DFT results

Within r2SCAN meta-GGA, a neutral lanthanum vacancy (V_La) in La₃TlC (Pm-3m, No. 221) (supercell of 35 atoms) is found to have an average outward displacement of the defect's nearest neighbors of 0.212 angstrom and a max. displacement of host atoms of 0.579 angstrom.

The (101) surface of Nb4MoGe3 (I4/mcm) (4.5 Å film) was studied in r2SCAN meta-GGA, where its mean nearest-neighbour (NN) spacing equals 2.603 angstrom, its film thickness measured between the outermost atomic centers equals 3.387 angstrom and its smallest interatomic separation equals 2.449 angstrom.

Within AM05, Ge substituting for Sb (site 5 of 6) in InGaSb2 (Pm) (1 in 12) (remark: doubtful: it includes the strain energy of another functional's geometry) is found to have a substitution energy of 0.5 eV.

Within rVV10, PoSbBr (P3m1) is found to have a G_H of 15.53 GPa, an isotropic Young's modulus in the Voigt–Reuss–Hill (VRH) scheme of 40.01 GPa, an elastic modulus C11 of 57.26 GPa, an elastic modulus C12 of 18.17 GPa, an elastic modulus C13 of 22.75 GPa and an elastic modulus C33 of 43.22 GPa.

Within HSE06 hybrid DFT, neutral hydrogen at an interstitial site (Hᵢ) in CuFe₂S₃ (Pnma, No. 62) (supercell of 24 atoms) is found to have a spin polarization P close to the Fermi level of 48.40 %, a net magnetic moment of the simulation cell (spin only) of 9.061 μ_B and a largest single-site spin moment (m_max) of 2.013 μ_B.

Within HSE06 hybrid DFT, a (001)-oriented film of Pt₆Cu₅Sb (approximately 12 Å thick, indexed in the ordered unit cell, with Ni on the outermost Cu sites) is found to have a density of states within about 0.2 eV of the Fermi energy of 0.315 states/eV per atom, a spin polarization P close to the Fermi level of 1.66 % and a largest single-site spin moment (m_max) of 1.462 μ_B.

TaTiNb₅V₅ (P2/m, No. 10) was studied in PET-OMAD-S (machine-learned potential), where its G_H equals 22.05 GPa, its isotropic Young's modulus in the Voigt–Reuss–Hill (VRH) scheme equals 63.07 GPa, its highest phonon frequency at q = 0 for the cell used in the calculation equals 254.7 cm-1, its Poisson's ratio from the Hill-averaged bulk and shear moduli equals 0.430, its polycrystalline longitudinal sound velocity equals 4.620 km/s and its polycrystalline shear wave velocity equals 1.620 km/s.

Within r2SCAN meta-GGA, the (100) surface of ScMnSi (P4/nmm, No. 129) (9.4 Å thick layer) is found to have a density of states within about 0.2 eV of the Fermi energy of 0.570 states/eV per atom, a spin polarization P close to the Fermi level of -8.38 % and a largest single-site spin moment (m_max) of 3.415 μ_B.

Within TPSS, neutral lithium at an interstitial site (Liᵢ) in SnGe₁₁ (Pmm2, No. 25) (Ge-rich case, periodic cell with 24 atoms) (remark: doubtful: it includes the strain energy of another functional's geometry) is found to have a formation energy of 0.2 eV.

A neutral hafnium vacancy (V_Hf) in Hf₂GaC (R-3m, No. 166) (supercell size: 28 atoms, reference: pure elements) was studied in HSE06 hybrid DFT (remark: doubtful: it includes the strain energy of another functional's geometry), where its formation energy equals 5.5 eV.

Within r2SCAN meta-GGA, IrCo (R-3m) is found to have a cell parameter a of 2.653 angstrom, a cell length c of 25.16 angstrom, a theoretical density of 16.32 g/cc, a mean nearest-neighbour (NN) spacing of 2.523 angstrom and a smallest interatomic separation of 2.441 angstrom.

Within PET-OMat-S (machine-learned potential), a molybdenum dopant on a zirconium site (Mo_Zr) (site 2 of 2) in SrHfZr₂N₄ (R3m, No. 160) (1/8 substitution) is found to have a substitution energy of 3.1 eV.

Within MACE-MPA-0 (machine-learned potential), Zr₂Pd₃NiAl₂ (P3m1, No. 156) is found to have a G_H of 56.86 GPa, an isotropic Young's modulus in the Voigt–Reuss–Hill (VRH) scheme of 150.4 GPa, an elastic modulus C11 of 210.9 GPa, an elastic modulus C12 of 107.7 GPa, an elastic modulus C13 of 93.18 GPa and an elastic modulus C33 of 267.9 GPa.

The (10-10) surface of Nb₂PtAl₃ (P6₃/mmc, No. 194) (4.5 Å thick layer) was studied in r²SCAN+SOC (remark: doubtful: it includes the strain energy of another functional's geometry), where its surface energy σ equals 2.2 J m⁻².

Within HSE06 hybrid DFT, the (100) surface of CsAlTe₂ (I4/mcm, No. 140) (4.5 Å thick layer) is found to have a surface energy σ of 0.2 J m⁻².

Mn2Co4AlGe (R-3m) was studied in r2SCAN meta-GGA, where its density of states within about 0.4 eV of the Fermi energy equals 0.503 states/eV per atom, its spin polarization P close to the Fermi level equals 41.35 % and its largest single-site spin moment (m_max) equals 3.072 μ_B.